Calculated properties

| crystal | system | method | remark | result |
|---|---|---|---|---|
| dried a-SiO₂ slab with a free OH coverage of 1.4 nm⁻² and strained Si exposed at the surface | C atom (in C2H5; bonded to 2 H and C, and to Si of the surface) of reacted GaEt3 (split into C4H10Ga (on O) and C2H5 (on Si)), surface concentration Γ = 0.69 nm⁻² | r²SCAN on r²SCAN+rVV10 geometries | one small patch, and a learned potential made the glass; the surface is metastable, as it has a lower form; other products may be lower | ground-state q_Bader(C) -0.77 e; Bader atomic charge q(C) in the core-hole final state, hole charge counted -1.39 e; core-hole-induced increase in the adsorbate's Bader electron count (overestimates CT) 0.19 |
| Ru(0001), with a quarter layer of O in hcp hollows (2×2) | C atom (bonded to 3 H and C; one of 2 alike) of intact adsorbed iPrOH, coverage 0.99 per nm² | r²SCAN on r²SCAN+rVV10 geometries | the hole is probably overscreened in this small cell | Bader atomic charge q(C) in the core-hole final state, hole charge counted -1.10 e; core-hole-induced increase in the adsorbate's Bader electron count (overestimates CT) 0.24 |
| Si(100)-(2×1) with every dimer capped by one OH and one H, the OH groups aligned on one side of the row | C atom (in CHF2; bonded to H and 2 F, and to O of the surface) of reacted CF2 (turned into CHF2 (with H from the slab, on O)), surface concentration Γ = 0.85 nm⁻² | r²SCAN on r²SCAN+rVV10 geometries | other products may be lower; less sure, as electrons probably drifted into a level that the hole pulls down | Bader atomic charge q(C) in the core-hole final state, hole charge counted 0.72 e; core-hole-induced increase in the adsorbate's Bader electron count (overestimates CT) 0.75 |